First-principles data

[r²SCAN-D4//ωB97X-D3(BJ)] the gas-phase dissociation FeI2(CO) → FeI(CO) + I (remark: not checked against measurements): bond dissociation energy at 0 K = 2.10 eV